Computed values

With DFT-r2SCAN, we obtain for LaCuGa2Al4 in P4/mmm a wavelength (dip in reflectance) of 570 nm and a reflectance (dip in reflectance) of 52 %.